When Bi4V2O11 [P-1] is calculated with DFT-r2SCAN, the mean onsite force constant of the bismuth atoms is 166 N/m, the mean onsite force constant of the vanadium atoms is 747 N/m and the mean onsite force constant of the oxygen atoms is 183 N/m.
We ran DFT-r2SCAN on monoclinic copper(II) fluoride and found that its mean onsite force constant of the copper atoms is 238 N/m and its mean onsite force constant of the fluorine atoms is 123 N/m.
We ran r²SCAN+rVV10 on Sb2O2(SO4) [P21212] and found that its mean onsite force constant of the antimony atoms is 294 N/m, its mean onsite force constant of the sulfur atoms is 1176 N/m and its mean onsite force constant of the oxygen atoms is 302 N/m.
When Mg3CdO4 [Pmmm] is calculated with DFT-r2SCAN, the mean onsite force constant of the magnesium atoms is 151 N/m, the mean onsite force constant of the cadmium atoms is 212 N/m and the mean onsite force constant of the oxygen atoms is 166 N/m.
We ran DFT-r2SCAN on Bi4Ta2O11 [P-1] and found that its mean onsite force constant of the bismuth atoms is 191 N/m, its mean onsite force constant of the tantalum atoms is 453 N/m and its mean onsite force constant of the oxygen atoms is 175 N/m.
When YCuS2 [P2/m] is calculated with DFT-r2SCAN, the mean onsite force constant of the yttrium atoms is 141 N/m, the mean onsite force constant of the copper atoms is 52 N/m and the mean onsite force constant of the sulfur atoms is 124 N/m.
We ran DFT-r2SCAN on zirconium disulfide [P21/m] and found that its mean onsite force constant of the zirconium atoms is 185 N/m and its mean onsite force constant of the sulfur atoms is 133 N/m.
When CdAl4P4Se [R3m] is calculated with DFT-r2SCAN, the mean onsite force constant of the cadmium atoms is 107 N/m, the mean onsite force constant of the aluminum atoms is 175 N/m, the mean onsite force constant of the phosphorus atoms is 187 N/m and the mean onsite force constant of the selenium atoms is 140 N/m.